Q: What does HISS give for Tl2MnSnCl6 in R-3 (remark: not the ground state)?
A: The theoretical E_gap is 3.2 eV.

Task: estimate the GGA-PBEsol result for ScPO3 in R3m (remark: doubtful).
Answer: effective mass of electrons 3.01 m₀

Q: What does r²SCAN give for Sb substituting for Se (8-fold site) in ZrSe2 in P4/nmm (1 in 16)?
A: The a is 4.269 Å, the unit-cell parameter c is 7.226 Å, the average nearest-neighbor distance at the 8-coordinate dopant site is 2.947 Å and the ΔV/V (per-atom volumes) is 0.570 %.

Q: What does HSE give for P_Te in K2Li2SeTe in P4mm (sublattice concentration 1/4)?
A: The theoretical largest energy gap near the Fermi level is 2.358 eV, the theoretical ε(lowest unoccupied) − ε(highest occupied) is 0.000 eV, the net magnetic moment of the simulation cell (spin only) is 1 μ_B and the maximum site-projected spin moment is 0.319 μ_B.

Task: estimate the Stillinger-Weber (force field) result for Cd4HgS4Se in R3m.
Answer: bulk modulus B_0 61 GPa

Q: What does HSE give for FeCu8 (001) in I4/mmm (5.3 Å slab) (remark: not the ground state; doubtful)?
A: The spin polarization near E_F is 1.74 %.

Task: estimate the HSE result for Fr2TlTaO4 in Imm2.
Answer: a 6.416 Å, b 9.304 Å and unit-cell parameter c 7.118 Å

Q: What does vdW-DF-cx give for Pd6Sn2Si (10-10) in P-62m (18.0 Å slab)?
A: The density of electronic states g(E) within roughly 0.2 eV on either side of the Fermi level is 0.277 states/eV per atom.

Task: estimate the GGA-PBEsol result for Hg substituting for Cd in wurtzite-stannite Cu2CdGeS4 in Pmn21 (1 in 4).
Answer: substitution energy E_sub 0.9 eV

Q: What does r²SCAN give for the (11-20) surface of RuCoNi2 in R-3m (6.3 Å film)?
A: The vacuum work function is 4.4 eV.

Q: What does HSE give for Nb_Zr in YZrMo4 in F-43m (sublattice concentration 1/4)?
A: The density of electronic states g(E) within roughly 0.4 eV on either side of the Fermi level is 0.642 states/eV per atom.

Q: What does r²SCAN give for WAlN2 (11-20) in P3m1 (6.0 Å slab)?
A: The E_vac − E_VBM is 3.8 eV.

Task: estimate the HSE result for neutral H_i in Cr3GaHfSe8 in R3m (26-atom simulation cell) (remark: doubtful: the moment doesn't fit the electron count, so bands are partly filled on this k-mesh).
Answer: theoretical largest energy gap near the Fermi level 0.422 eV, theoretical ε(lowest unoccupied) − ε(highest occupied) 0.000 eV, net magnetic moment of the simulation cell (spin only) 18.25 μ_B and maximum site-projected spin moment 3.233 μ_B

Q: What does GGA-PBEsol give for In2Cu2Sn (001) in C2/c (5.7 Å slab)?
A: The vacuum work function is 4.3 eV.

Q: What does HSE give for the (010) surface of BaHOBr in Pnma (6.5 Å film)?
A: The surface energy is 0.3 J m⁻².

Q: What does GGA-PBEsol give for P_Sb in Ga4N2AsSb in P-4m2 (sublattice concentration 1/4) (remark: doubtful)?
A: The density of electronic states g(E) within roughly 0.4 eV on either side of the Fermi level is 0.172 states/eV per atom.